[rev-vdW-DF2] SiCl₄(ads) → SiCl₃(ads) + Cl(ads) on Si-terminated CoSi₂(111), iPr-amd-precovered at 1.3 nm⁻², 1.49 nm² cell, iPr-amd: N,N'-diisopropylacetamidinate (remark: the saddle is mainly another motion than the bond's breaking): length of the breaking Cl-Si bond in the transition state = 2.13 Å, absolute value of the transition-state imaginary frequency, frozen slab = 54 1/cm, Q_ads^TS (Bader, net) = -0.56 e, ZPE correction to E_a,fwd = -0.03 eV